Sc3Hf2Ge3 in P63/mcm by r²SCAN → bulk modulus B 110 GPa
Gd2Os in I4/mmm by r²SCAN+rVV10 → bulk modulus B 60 GPa
Li18CaMg2Hf6Zr6N24 in C2/m by r²SCAN → bulk modulus B 152 GPa
Th3N4 in R-3m by r²SCAN → bulk modulus B 155 GPa